First-principles data

Q: What does vdW-DF2 give for LaTa2Si2C (P4/mmm)?
A: The DOS near EF (about ±0.2 eV) is 0.606 states/eV per atom.